We ran PBE on a neutral Si vacancy in Ti2Pt2GeSi (space group R3m) (24-atom cell, from the pure elements) (remark: doubtful: it includes the strain energy of another functional's geometry) and found that its formation energy E$_{f}$ is 3.84 eV.
When the (111) surface of cubic Ag2O (space group Pn-3m) (5.4 Å film) is calculated with HSEsol, the ionization potential is 6.07 eV.